First-principles data

compound	space group	theory	result
Rb3Cs2Br3F2	I4/mmm	r2SCAN+rVV10 shifted to the HSE06 gap	direct optical absorption onset E_onset at 1 μm⁻¹ 5.26 eV; computed onset energy in excess of the band gap Eg 0.03 eV; direct optical absorption onset E_onset at 10 μm⁻¹ 6.23 eV; absorption coefficient at 589 nm from direct transitions 0.00 per μm; theoretical maximum power conversion efficiency of a 0.5 μm thick solar cell from direct absorption 0.0 %
RbAlSe2O8	P-3	r2SCAN + spin-orbit coupling	valence-band spin splitting 0.00 meV; valence-band spin-splitting coefficient α 0.00 eV Å; spin splitting ΔCB 0.00 meV; spin-splitting coefficient α for conduction electrons 0.00 eV Å